First-principles data

A Te atom (bonded to 2 Si) of gaseous bis(trimethylsilyl)tellurium (Te(SiMe3)2) (single molecule in vacuum) was studied in RPBE ΔSCF on r²SCAN+rVV10 geometries (remark: its lab check passed, but lacked some of these elements; its calibration, in a metal, may not carry over), where its core-level Te 3d5/2 binding energy (from the vacuum level, calibrated to one measured line) equals 578.27 eV.
Within r²SCAN ΔSCF on r²SCAN+rVV10 geometries, a Te atom (bonded to 2 C) of gaseous diisopropyltellurium (Te(iPr)2) (single molecule in vacuum) (remark: its lab check passed, but lacked some of these elements; its calibration, in a metal, may not carry over) is found to have a core-level Te 3d5/2 binding energy (from the vacuum level, calibrated to one measured line) of 578.97 eV.